Mo2Nb2W3 in #166, neutral tungsten antisite on the niobium site, 28-site supercell, all Δμ = 0 relative to the elemental phases | r²SCAN | E_f: 0.26 eV
GaAlSe3, neutral Ga vacancy in a sheet, 30-atom cell, from the pure elements | GAM (remark: doubtful: it includes the strain energy of another functional's geometry) | E_f: 1.81 eV
Ir6MoV in #187, neutral molybdenum antisite on the iridium site (site 2 of 2), 24-site supercell, all Δμ = 0 relative to the elemental phases | GGA-PBEsol | E_f: 0.48 eV
AgGaSc2 in #123, neutral silver antisite on the scandium site, 32-site supercell, all Δμ = 0 relative to the elemental phases | GGA-PBEsol | E_f: 0.90 eV
CuMgPd2 in #123, neutral palladium antisite on the magnesium site, 32-site supercell, all Δμ = 0 relative to the elemental phases | HSE (remark: doubtful: it includes the strain energy of another functional's geometry) | E_f: 1.71 eV
Pd2Se3SnTe3 in #8, neutral tellurium vacancy defect (5-fold site), 27-site supercell, all Δμ = 0 relative to the elemental phases | PET-OMAD-S (machine-learned potential) | E_f: 0.59 eV
C5Si3Ti2 in #44, neutral hydrogen interstitial defect, 50-site supercell, all Δμ = 0 relative to the elemental phases | PET-MAD-S 1.6 (machine-learned potential) | E_f: 0.24 eV
S4Te2Zr3 in #156, neutral zirconium vacancy defect (site 2 of 3), 36-site supercell, all Δμ = 0 relative to the elemental phases | TM (remark: doubtful: it includes the strain energy of another functional's geometry) | E_f: 4.86 eV
GeO4Ti in #8, neutral titanium interstitial, 36-site supercell, all Δμ = 0 relative to the elemental phases | r2SCAN+rVV10 | E_f: -0.56 eV
S4Se4VW3 in #8, neutral tungsten vacancy defect (site 1 of 3), 24-site supercell, all Δμ = 0 relative to the elemental phases | r2SCAN+D3(BJ) | E_f: 5.32 eV
Ge3Si8Sn3 in #160, neutral tin vacancy defect (site 1 of 3), 42-site supercell, all Δμ = 0 relative to the elemental phases | r²SCAN (remark: doubtful: a label or description may not fit the structure that was computed) | E_f: 2.08 eV
Ag3Al4CuLa2 in #115, neutral copper antisite on the silver site (4-fold site), 40-site supercell, all Δμ = 0 relative to the elemental phases | r²SCAN | E_f: -0.13 eV
NiO2Rb3 in #92, neutral rubidium vacancy defect (12-fold site), 24-site supercell, all Δμ = 0 relative to the elemental phases | r2SCAN+rVV10 | E_f: 0.73 eV
AlIr2SbTa2 in #43, neutral aluminum vacancy defect, 24-site supercell, all Δμ = 0 relative to the elemental phases | r²SCAN | E_f: 5.20 eV
Au2BiIn2Sn in #160, neutral indium antisite on the gold site (next to 1 Bi, 6 In and 1 Sn), 24-site supercell, all Δμ = 0 relative to the elemental phases | GGA-PBEsol | E_f: 1.13 eV
SiGe in Imm2, neutral Si vacancy (site 5 of 5), 32-atom cell, Ge-rich | GGA-PBEsol | E_f: 2.72 eV